r2SCAN+U gives Bi12 Fe1 O20 (space group No. 23) an isochoric specific heat at 298 K of 0.241 J/(g K).

DFT (r2SCAN) gives calcium carbonate-IIIb an isochoric specific heat at 298 K of 0.795 J/(g K).

DFT (r2SCAN) gives PbCu3V2O8Cl2 (space group Ibam) an isochoric specific heat at 298 K of 0.451 J/(g K).

DFT (r2SCAN) predicts that Na1 O12 Sb3 Sr4 (space group No. 14) has an isochoric specific heat at 298 K of 0.429 J/(g K).

DFT (r2SCAN) gives Ag1 Ba1 La1 O3 (space group No. 11) an isochoric specific heat at 298 K of 0.306 J/(g K).

r2SCAN+rVV10 gives S9 Sb8 Se3 (space group No. 2) an isochoric specific heat at 298 K of 0.314 J/(g K).

r2SCAN+rVV10 predicts that Ba2 Sn1 Te3 (space group No. 164) has an isochoric specific heat at 298 K of 0.190 J/(g K).

DFT (r2SCAN) predicts that As6 O24 Sr1 Zr4 (space group No. 148) has an isochoric specific heat at 298 K of 0.494 J/(g K).

r2SCAN+rVV10 gives BiO(NO3) (space group Pcca) an isochoric specific heat at 298 K of 0.359 J/(g K).

r2SCAN+rVV10 gives I1 O2 Ta1 (space group No. 63) an isochoric specific heat at 298 K of 0.240 J/(g K).

DFT (r2SCAN) gives Ba1 Ge4 N7 Y1 (space group No. 186) an isochoric specific heat at 298 K of 0.381 J/(g K).

r2SCAN+rVV10 gives C4H12N2NiO6S2 (space group No. 14) an isochoric specific heat at 298 K of 0.889 J/(g K).